Calculated properties

With LDA, we obtain for tetragonal TiAl$_{2}$SrO$_{6}$ (P4/mmm, no. 123) (in the unit cell of SrAl$_{2}$PbO$_{6}$) a calculated E$_{gap}$ of 0.31 eV.
With PBEsol, we obtain for TlI (F-43m) a calculated E$_{gap}$ of 2.48 eV. Measurements on TlI (Cmcm) find a band gap of 2.79 eV.